First-principles data

PET-OMat-S (machine-learned potential) run on CsRbMgFeH6 (space group P3m1) finished: bulk modulus = 21 GPa
r²SCAN run on tetragonal CsBrF (space group I4/mmm, tetragonal) finished: bulk modulus = 20 GPa
SevenNet-0 (machine-learned potential) run on monoclinic SrY₂F₈ (strontium yttrium fluoride) (space group C2, monoclinic) finished: bulk modulus = 83 GPa
PET-MAD-S 1.6 (machine-learned potential) run on BaSrSn2F12 (space group R-3m) finished: bulk modulus = 59 GPa
r²SCAN run on Li4Si2SeS5 (space group Cm) finished: bulk modulus = 38 GPa
SevenNet-l3i5 (machine-learned potential) run on CaMg3La2Pt4 (space group C222) finished: bulk modulus = 73 GPa
MACE-MPA-0 (machine-learned potential) run on spinel CdAl2O4 (space group Fd-3m) finished: bulk modulus = 166 GPa
rigid-ion Morse (force field) run on trigonal SrZnO₂ (strontium zinc oxide) (space group P3₁21, trigonal) finished: bulk modulus = 87 GPa
SevenNet-0 (machine-learned potential) run on cubic Mg-Y-Au-Ag compound MgYAuAg (space group F4̄3m, cubic) finished: bulk modulus = 72 GPa
r²SCAN run on tetragonal Ca₂BaPSb (space group P4mm, tetragonal) finished: bulk modulus = 28 GPa
PET-OMAD-S (machine-learned potential) run on tetragonal SnAu₆In₂Sr₄Ge₇ (space group I4̄2m, tetragonal) finished: bulk modulus = 71 GPa
PET-OMat-S (machine-learned potential) run on Hf3Zr3Fe8In2 (space group Cm) finished: bulk modulus = 152 GPa
MACE-MPA-0 (machine-learned potential) run on trigonal Zn₄Ge₄Te₃Se (space group P3m1, trigonal) finished: bulk modulus = 35 GPa
PET-MAD-S 1.6 (machine-learned potential) run on Nb2Rh2AsP (space group P21/m) finished: bulk modulus = 208 GPa
rVV10 run on monoclinic MoWS₂Te₂ (space group P2/m, monoclinic) finished: bulk modulus = 48 GPa
r²SCAN run on cubic Na-Li compound Na₅Li₃ (space group Im3̄m, cubic) finished: bulk modulus = 9 GPa